According to r²SCAN with HSE06 band edges, substitutional selenium on the phosphorus site in zinc-blende boron phosphide (space group F-43m) (remark: a further charge may be stable; this method missed its lab check) has a highest stable charge of 1 e and a lowest stable charge of 0.00 e.
At the r2SCAN level, Pd migration by the vacancy mechanism in NbC (space group Fm-3m) (on Nb's site, paired with a vacancy of Nb, rich limits set by the pure elements or spontaneous vacancies, ignoring other compounds) (remark: this method missed its lab check; diffusion in real samples may be far faster) shows an activation energy of diffusion with equilibrium vacancies (Nb-rich) of 7.02 eV and an activation energy of diffusion with equilibrium vacancies (C-rich) of 6.96 eV.
At the r²SCAN on r²SCAN+rVV10 geometries level, a C atom (bonded to 3 H and Ga; C-Ga 2.00 Å; one of 2 alike) of intact adsorbed GaMe3 on hydroxylated monoclinic ZrO2(-111), with 4.5 bridging OH per nm² (coverage 0.75 per nm²) (remark: a bond of the surface opens) shows a Bader charge of C (ground state) of -0.45 e, a Bader charge of C (with the core hole, counting its charge) of -1.22 e and an adsorbate's gain of Bader electrons with the core hole (which overstates the charge transfer) of 0.13.
At the PBEsol level, the band of the O-H stretch of weakly hydrogen-bonded OH bonded to Si (the lower in wavenumber of 2 such; one mode per cell) at the reacting site after the step O-MoOCl3* + H → O-MoOCl2* + HCl (earlier: MoOCl4 binds at O-H and loses Cl as HCl) on α-cristobalite SiO2(101) with 4.9 single silanols per nm² (1.6 nm² cell) (remark: not checked against measurements; the product may have lower forms) shows an infrared intensity (per cell, field normal to the surface) of 160 km/mol.
At the HSE06 on r²SCAN geometries level, an O atom (neighbours Ga at 1.89 Å (which has 4 O), Ga at 1.95 Å (5 O), Ga at 2.13 Å (5 O), In at 2.64 Å (6 O); 1.8 Å from the defect) at an O vacancy (charge +2; the missing O was bonded to 3 Ga; nearest metals Ga at 1.9 Å, Ga at 1.9 Å, Ga at 2.0 Å, Ga at 3.5 Å and Ga at 3.6 Å) in a-In-Ga-O (cation ratio In:Ga = 1:5) (remark: such values missed their lab check; a learned potential made the glass; the sign means little, as η is near 1) shows a quadrupole coupling C_Q of ¹⁷O of 4.16 MHz and a field-gradient asymmetry η of 0.94.
At the r2SCAN level, an O atom (bonded to 2 In, 1 Ga and 1 Zn; 3.11 Å from the defect) at an O vacancy (charge 0; the missing O was bonded to 2 In and 2 Zn; nearest metals Zn at 1.4 Å, Zn at 1.5 Å, In at 2.4 Å, In at 2.6 Å and Zn at 3.6 Å) in amorphous In-Ga-Zn oxide (In:Ga:Zn = 3:1:1) (remark: not checked against measurements; a learned potential made the glass; with the core hole its sign may differ) shows an initial-state O 1s binding-energy shift (relative to its element's mean in the defect-free film) of 0.21 eV and an initial-state O 1s binding-energy shift (relative to the same atom without the defect) of -0.03 eV.
At the RPBE//r²SCAN+rVV10 level, the etch step H(g) → H (on the site's own Ge), with the surface's Ge-Ge parted (the first reaction of H• near the Ge-Ge back bond of (*Ge)(*GeF)GeF2; once the site has reacted with 1 F2) on Ge(110) with one F bonded to every outermost Ge atom (1.36 nm² surface cell) (remark: not checked against measurements) shows a reaction energy (from the separated reactants to the product) of -1.19 eV.
According to r²SCAN molecular dynamics, one impact of a neutral 50 eV Ar atom on pristine tungsten (110) surface (projectile launched 30° from the normal, aimed to miss one top-layer tungsten atom by 1.73 Å and another by 0.96 Å, 0 K substrate, depths taken from the highest host atom, negative above it) (remark: one trajectory, not a mean) has a kinetic energy of the slab (at 26.8 fs) of 1.05 eV, a kinetic energy of the slab (at 29.2 fs) of 4.35 eV, a kinetic energy of the slab (at 43 fs) of 25.14 eV, a kinetic energy of the slab (at 57.1 fs) of 17.52 eV, a kinetic energy of the slab (at 77 fs) of 15.23 eV and a kinetic energy of the slab (at 90.1 fs) of 16.09 eV.
At the harmonic transition-state theory on rev-vdW-DF2 level, the reaction Rh(MeCp)(chd)* → Rh(cyclo[CH2CHCHCHCHCH])(MeCp)* + H* on Rh(111) precovered with 10.2 H per nm² (1.57 nm² cell, chd: 1,3-cyclohexadiene) (remark: this method missed its lab check on clean surfaces' barriers; may be too fast, as any rise to the separated fragments isn't counted) shows a log10 of the forward rate constant in s⁻¹ (200 °C) of 6.0, a log10 of the forward rate constant in s⁻¹ (300 °C) of 7.2 and a log10 of the forward rate constant in s⁻¹ (400 °C) of 8.0.
At the r2SCAN level, the complex formed by substitutional zirconium on the aluminum site and substitutional germanium on the aluminum site in α-alumina (space group R-3c) (minimum-energy configuration at every charge state) (remark: not checked against measurements) shows a relaxation volume (charge -2, Fermi level at the valence band top) of 28.9 Å³, a relaxation volume (charge -2, Fermi level at the conduction band bottom) of 13.0 Å³, a slope of the formation energy with tensile biaxial strain in the (001) plane (charge -2, Fermi level at the valence band top) of -1169 meV/% and a slope of the formation energy with tensile strain under uniaxial stress along [100] (charge -2, Fermi level at the valence band top) of -412 meV/%.
At the PBE0-D3(BJ)/SMD//B3LYP-D4 level, the aqueous reaction HF + SiF(OH)(GeH3)2 → SiF2(OH)(GeH3) + GeH4 (undissociated molecules at 1 mol/L in pure water, no explicit solvent) (remark: checked against only a few measurements; the continuum hydrates HF too weakly) shows a Gibbs energy of reaction at 25 °C of -124.4 kJ/mol.
At the r²SCAN+rVV10 level, a top Al atom (originally bonded to 5 F) carrying 2 dmae (the surface has 2 F fewer; dmae = 2-dimethylaminoethoxide) on α-AlF3(01-12) at its fivefold site (1.92 nm² cell) (remark: a state may be metastable) shows a Bader charge of the Al atom of 2.63 e, a total Bader charge of the ligands of -1.57 e, an outward displacement of the Al atom of 0.06 Å, a length of the Al atom's shortest bond to the surface of 1.73 Å and a number of the Al atom's remaining bonds to the surface of 3.